Calculated properties

We ran r2SCAN on HSE06 geometries on a barium–hydrogen defect pair (Ba_Hf–H_i) in m-hafnium(IV) oxide (charge 0, spin 1/2, about C1 symmetry, nucleus: O with 3 Hf at 2.05 to 2.12 Å, 2.65 Å from the atom with the most spin) (remark: this charge is never the stable one) and found that its e²qQ/h for ¹⁷O is -0.54 MHz and its ∫(ρ↑ − ρ↓) dV over the atom's Voronoi cell is 0.030 electrons. We ran r2SCAN on HSE06 geometries on a calcium–hydrogen defect pair (Ca_Zr–H_i) in monoclinic zirconium(IV) oxide in #14 (charge 0, spin 1/2, about C1 symmetry, nucleus: O with 2 Zr at 2.09 to 2.14 Å, 1 O at 2.30 Å and 1 Ca at 2.50 Å, with the most spin) (remark: this charge is never the stable one) and found that its e²qQ/h for ¹⁷O is -10.1 MHz and its ∫(ρ↑ − ρ↓) dV over the atom's Voronoi cell is 0.595 electrons. When a silicon–tungsten defect pair (Si_Hf–W_Hf) in hafnium zirconate in #7 (polar orthorhombic phase, Hf and Zr in alternate (001) planes, charge 0, spin 1, about C1 symmetry, nucleus: O with 1 W at 2.06 Å, 1 Hf at 2.10 Å and 1 Zr at 2.14 Å, 2.06 Å from the atom with the most spin) is calculated with r2SCAN on HSE06 geometries, the e²qQ/h for ¹⁷O is 2.21 MHz and the ∫(ρ↑ − ρ↓) dV over the atom's Voronoi cell is 0.079 electrons. When a boron–hydrogen defect pair (B_Mg–H_i) in rocksalt magnesium monoxide (charge +1, spin 1/2, about Cs symmetry, nucleus: O with 5 Mg at 1.99 to 2.07 Å, 2.79 Å from the atom with the most spin, mean of 2 alike) is calculated with r2SCAN on HSE06 geometries (remark: this charge is never the stable one), the e²qQ/h for ¹⁷O is 1.16 MHz and the ∫(ρ↑ − ρ↓) dV over the atom's Voronoi cell is 0.026 electrons. We ran HSE06 on a cobalt dopant on a hafnium site (Co_Hf) in tetragonal hafnium(IV) silicate in #141 (charge -2, spin 3/2, about Cs symmetry, nucleus: O with 1 Si at 1.61 Å, 1 Co at 2.15 Å and 1 Hf at 2.16 Å, 2.15 Å from the atom with the most spin, mean of 2 alike) (remark: the sign means little, as η is near 1) and found that its e²qQ/h for ¹⁷O is 2.81 MHz and its electric field gradient asymmetry parameter is 0.99. We ran r2SCAN on HSE06 geometries on a beryllium–calcium defect pair (Be_Ga–Ca_Ga) in beta-gallium sesquioxide in #12 (charge -1, spin 1/2, on the Ga site with 4 O at a mean 1.84 Å and the Ga site with 6 O at a mean 2.00 Å, about C1 symmetry, nucleus: O with 1 Be at 1.63 Å and 2 Ga at 1.84 to 1.93 Å, 2.41 Å from the atom with the most spin) and found that its e²qQ/h for ¹⁷O is 4.07 MHz and its ∫(ρ↑ − ρ↓) dV over the atom's Voronoi cell is 0.145 electrons.